Simulation summary

We ran r2SCAN on a neutral Sn vacancy (site 1 of 3) in Ca2IrSn8 in P4/mmm (33-atom cell) and found that its mean outward shift of the defect site's first shell of neighbours is -0.062 Å and its largest shift of a host atom is 0.217 Å.
We ran r2SCAN+SOC on a neutral Pt-on-Zn antisite (8-fold site) in Mg5PtZn4 in P4/mmm (40-atom cell, from the pure elements) (remark: doubtful: it includes the strain energy of another functional's geometry) and found that its formation energy is -1.75 eV.
When a neutral missing Ru atom in Sc3RuAg2 in P4/mmm, #123 (24-atom simulation cell, with respect to the elemental phases) is calculated with SG4 (remark: doubtful: it includes the strain energy of another functional's geometry), the formation energy is 1.98 eV.
When Ir incorporated on the Ni sublattice in L12 MnNi3 in Pm-3m, #221 (1-in-24 replacement) is calculated with r2SCAN, the density of states within about 0.4 eV of the Fermi level is 0.692 states/eV per atom, the spin polarisation near the Fermi level is -18.75 %, the net spin moment of the cell is 43.54 μB and the largest spin moment on one atom is 3.624 μB.
We ran r2SCAN on Sn substituting for Si (site 5 of 5) in Si5C7 in Pm (1 in 20) and found that its theoretical widest gap near the Fermi level is 0.759 eV and its theoretical gap between filled and empty levels is 0.759 eV.
When Ti3Ge in I4/mmm is calculated with MS-B86bl, the density of states within about 0.4 eV of the Fermi level is 1.055 states/eV per atom.
When Sc6CoTe2 in P-62m, #189 is calculated with r2SCAN, the density of states within about 0.4 eV of the Fermi level is 1.024 states/eV per atom.
When MoCu in P4/mmm is calculated with HSE06, the theoretical band gap is 0.00 eV.
When the FePt4Pd(110) surface in P4/mmm, #123 (d_slab = 3.9 Å) is calculated with r2SCAN, the density of states within about 0.2 eV of the Fermi level is 1.005 states/eV per atom, the spin polarisation near the Fermi level is -37.33 % and the largest spin moment on one atom is 3.610 μB.
We ran rMS-RPBEl on the (010) surface of TiV2C in Cmcm (13.0 Å film) and found that its density of states within about 0.2 eV of the Fermi level is 0.771 states/eV per atom.
When a (001)-oriented film of CoPt (~7 Å thick, outermost Pt replaced by Rh) is calculated with r2SCAN (remark: doubtful), the density of states within about 0.2 eV of the Fermi level is 1.011 states/eV per atom.
We ran HSE06 on ordered Sn0.125Ge0.875 in C2/m, #12 and found that its density of states within about 0.4 eV of the Fermi level is 0.023 states/eV per atom.